wurtzite ZnO (P63mc), Ag on Zn's site next to a vacancy of Zn, charge -1, atom: Ag with 4 O at 1.93 to 2.37 Å, part of the defect by DFT-r2SCAN => net Bader charge on Ag in the ground state 1.02 e
monoclinic HfO2 (P2_1/c), Ag(Hf) center, charge +1, atom: Ag with 6 O at 1.98 to 2.16 Å, part of the defect by DFT-r2SCAN => net Bader charge on Ag in the ground state 1.46 e
an extra Ag atom in amorphous Ni50Ta50, relaxed from the largest voids, mean over sites by DFT-r2SCAN (remark: a learned potential made the glass) => net atomic charge of Ag from Bader analysis, saddle point of the easiest hop -0.62 e, atoms-in-molecules (AIM) volume of Ag at the saddle of the easiest diffusion jump 17.6 Å3, magnetic moment of Ag at the saddle point of the lowest-barrier hop 0 μ_B, closest-atom distance from Ag at the transition state of the lowest-barrier diffusion hop 2.42 Å
an extra Ag atom in amorphous La2O3, charge 0, mean over cells by DFT-r2SCAN (remark: a learned potential made the glass) => Bader charge of Ag at the start of migration -0.03 e, total magnetic moment in the initial state of migration 1 μ_B, first-neighbor distance of Ag at the starting point of the migration path 2.25 Å, deformation energy of the glass, initial site of the hop -0.64 eV
IrAl (Pm-3m), silver diffusing by the vacancy mechanism, on Al's site, paired with a vacancy of Al by DFT-r2SCAN => net atomic charge of Ag from Bader analysis, lowest-energy state 0.05 e, Ag magnetic moment in the lowest-energy configuration 0 μ_B, relaxation volume Ω_rel of the lowest-energy state -2.6 Å3, shortest Ag-Ir distance in the lowest-energy state 2.68 Å, shortest Ag-Al distance in the lowest-energy state 2.94 Å
Mo3Si (Pm-3n), silver diffusing by the vacancy mechanism, on Mo's site, paired with a vacancy of Mo by DFT-r2SCAN => net atomic charge of Ag from Bader analysis, lowest-energy state -0.23 e, Ag magnetic moment in the lowest-energy configuration 0 μ_B, relaxation volume Ω_rel of the lowest-energy state -3.9 Å3, shortest Ag-Si distance in the lowest-energy state 2.58 Å, shortest Ag-Mo distance in the lowest-energy state 2.87 Å